Simulation summary

Cr3Si-type Mo3Sn / GGA-PBEsol (remark: not checked against measurements) / G/A (ballistic) across (001) 0.780 ×10¹⁵ S/m² / G/A (ballistic) across (110) 0.759 ×10¹⁵ S/m² / G/A (ballistic) across (111) 0.758 ×10¹⁵ S/m² / ⟨G/A⟩ in the ballistic limit, averaged over all plane normals 0.767 ×10¹⁵ S/m²
orthorhombic TiRuGe (#46), DFT-r2SCAN optimised structure, c_0 < a_0 < b_0 / LAK / G/A (ballistic) across (111) 0.186 ×10¹⁵ S/m²
NaBa2O (Cmme), r2SCAN structure, axes a < c < b / r²SCAN (remark: without dispersion, so weakly bound layers or chains may lie too far apart) / G/A (ballistic) across (001) 0.143 ×10¹⁵ S/m² / G/A (ballistic) across (100) 0.176 ×10¹⁵ S/m² / G/A (ballistic) across (010) 0.197 ×10¹⁵ S/m² / G/A (ballistic) across (110) 0.191 ×10¹⁵ S/m² / G/A (ballistic) across (101) 0.178 ×10¹⁵ S/m² / G/A (ballistic) across (011) 0.177 ×10¹⁵ S/m²
orthorhombic Pd3Pb2As (#36), crystal structure from r²SCAN, lattice constants ordered c < b < a / r2SCAN + spin-orbit coupling / G/A (ballistic) across (111) 0.305 ×10¹⁵ S/m²
orthorhombic Cu2GeSe3, at the r2SCAN equilibrium geometry, lattice constants ordered a < c < b / r²SCAN (remark: it has a gap, or nearly one, in some functional, so may be no metal) / G/A (ballistic) across (001) 0.0521 ×10¹⁵ S/m² / G/A (ballistic) across (100) 0.0909 ×10¹⁵ S/m² / G/A (ballistic) across (010) 0.0314 ×10¹⁵ S/m² / G/A (ballistic) across (110) 0.0873 ×10¹⁵ S/m² / G/A (ballistic) across (101) 0.0813 ×10¹⁵ S/m² / G/A (ballistic) across (011) 0.0497 ×10¹⁵ S/m²
cubic Hf2Rh (#227), at the r2SCAN equilibrium geometry / r2SCAN + spin-orbit coupling / G/A (ballistic) across (001) 0.283 ×10¹⁵ S/m² / G/A (ballistic) across (110) 0.313 ×10¹⁵ S/m² / G/A (ballistic) across (111) 0.328 ×10¹⁵ S/m²
D022 Al3Hf, Al3Ti-type structure / HSE (remark: not checked against measurements) / G/A (ballistic) across (001) 0.464 ×10¹⁵ S/m² / G/A (ballistic) across (100) 0.517 ×10¹⁵ S/m² / G/A (ballistic) across (110) 0.464 ×10¹⁵ S/m² / G/A (ballistic) across (101) 0.511 ×10¹⁵ S/m² / G/A (ballistic) across (111) 0.470 ×10¹⁵ S/m² / ⟨G/A⟩ in the ballistic limit, averaged over all plane normals 0.489 ×10¹⁵ S/m²
orthorhombic LuPt2Si (#62), crystal structure from r²SCAN, lattice constants ordered c < b < a / LAK / G/A (ballistic) across (111) 0.345 ×10¹⁵ S/m²
orthorhombic K6ZnBi5 (#59), at the r2SCAN equilibrium geometry, lattice constants ordered a < c < b / LAK (remark: without dispersion, so weakly bound layers or chains may lie too far apart; its Fermi surface is small, so slight doping could change this greatly) / G/A (ballistic) across (001) 0.00462 ×10¹⁵ S/m² / G/A (ballistic) across (100) 0.0930 ×10¹⁵ S/m² / G/A (ballistic) across (010) 0.00702 ×10¹⁵ S/m² / G/A (ballistic) across (110) 0.0875 ×10¹⁵ S/m² / G/A (ballistic) across (101) 0.0839 ×10¹⁵ S/m² / G/A (ballistic) across (011) 0.00617 ×10¹⁵ S/m²
orthorhombic LuNiGa (#62), after r2SCAN structural relaxation, unit cell with b < a < c / r²SCAN / G/A (ballistic) across (111) 0.559 ×10¹⁵ S/m²
tetragonal Y2Au2Sn (#136), at the r2SCAN equilibrium geometry / r²SCAN / G/A (ballistic) across (001) 0.368 ×10¹⁵ S/m² / G/A (ballistic) across (100) 0.199 ×10¹⁵ S/m² / G/A (ballistic) across (110) 0.200 ×10¹⁵ S/m² / G/A (ballistic) across (101) 0.321 ×10¹⁵ S/m² / G/A (ballistic) across (111) 0.297 ×10¹⁵ S/m²
ε-Cu3Sn (Pmmn), with the a axis shorter than b / TASK (remark: not checked against measurements) / G/A (ballistic) across (001) 0.730 ×10¹⁵ S/m² / G/A (ballistic) across (100) 0.742 ×10¹⁵ S/m² / G/A (ballistic) across (010) 0.795 ×10¹⁵ S/m² / G/A (ballistic) across (110) 0.792 ×10¹⁵ S/m² / G/A (ballistic) across (101) 0.779 ×10¹⁵ S/m² / G/A (ballistic) across (011) 0.754 ×10¹⁵ S/m²